Computed values

At the HSE06 on r²SCAN+rVV10 geometries level, a 6-layer stack of MoS2 in AbA BcB CaC AbA BcB CaC stacking (sites lettered from the bottom, anions in capitals) (remark: not checked against measurements) shows a share of the conduction band minimum on layer 5 from the bottom of 0.00 % and a share of the conduction band minimum on layer 6 from the bottom of 0.00 %.